Computed values

Task: estimate the DFT (LDA) result for ordered Ta₀.₅Nb₀.₅Mo₂ in F4̄3m, cubic.
Answer: N(E) within ~0.2 eV of EF 1.169 states/eV per atom

Q: What does DFT (PBEsol) give for the cobalt hafnium niobium silicide Co₄HfNbSi₄ in Cmmm, orthorhombic ((010) biaxial strain, ε∥ = +2.4%, ε⊥ = 0)?
A: The N(E) within ~0.2 eV of EF is 0.608 states/eV per atom.